Sc4Co2GaGe (space group P4/mmm); r²SCAN; magnetic moment 0.28 μB/atom
Hg2(S3)(SO4) (space group P21/m); r²SCAN+rVV10; magnetic moment 0.00 μB/atom
Hf2IrHg (space group P4/nmm); r²SCAN (remark: the magnetic order is undecided); magnetic moment 0.00 μB/atom
TiS5 (space group Cmcm); r²SCAN+rVV10; magnetic moment 0.00 μB/atom
Pa4N5Te3 (space group Cmcm); r²SCAN; magnetic moment 0.00 μB/atom
Ti19S20 (space group Cm); r²SCAN (remark: the magnetic order is undecided); magnetic moment 0.00 μB/atom
Ba4Ag2SiSe (space group P4/mmm); r²SCAN; magnetic moment 0.00 μB/atom
CaSiS3 (space group C2/c); r²SCAN+rVV10; magnetic moment 0.00 μB/atom